We ran mBEEF on LiBaBi(11-20) surface (P63/mmc, hexagonal) (7.5 Å thick) and found that its electron affinity is 3.19 eV.
When BaCu2Si(11-20) surface (P63/mmc, hexagonal) (10.3 Å thick) is calculated with r²SCAN+SOC (remark: doubtful), the density of states within about 0.2 eV of the Fermi level is 0.295 states/eV per atom.